DFT results

r2SCAN on r2SCAN+rVV10 geometries run on clean C54-TiSi2(001), surface Ti atom (bonded to 7 Si, and to O of the adsorbate; level with the adsorbate-free surface's top heavy atom) beside reacted O3 (split into 3 × O (on Si and Ti)), adsorbed at an areal density of 0.64/nm² (remark: the thin slab distorts; the surface is metastable, as it has a lower form; other products may be lower) finished: ground-state Bader charge of Ti = 1.46 e, Bader atomic charge q(Ti) in the core-hole final state, hole charge counted = 1.07 e
r2SCAN on r2SCAN+rVV10 geometries run on bare TiN(100), surface Ti atom (bonded to 5 N, and to N of the adsorbate; 0.1 Å below the adsorbate-free surface's top heavy atom; one of 2 alike) beside intact adsorbed SiH(NMe2)3, coverage 0.86 per nm² finished: ground-state Bader charge of Ti = 1.82 e, Bader atomic charge q(Ti) in the core-hole final state, hole charge counted = 1.45 e, spread of initial-state Ti 2p3/2 binding-energy shifts over like sites (maximum minus minimum) = 0.16 eV
r2SCAN run on anatase titanium dioxide (space group I4_1/amd, #141), Mg atom occupying a Ti lattice site, q = 0 (remark: metastable, as the same atoms form a lower defect) finished: 3-atom average of the Ti net atomic charge (Bader) at 3.7 Å from the defect center = 2.32 e, 2-atom average of the O net atomic charge (Bader) at 3.8 Å from the defect center = -1.16 e, atoms-in-molecules (AIM) charge of one oxygen atom 3.9 Å from the defect's center = -0.66 e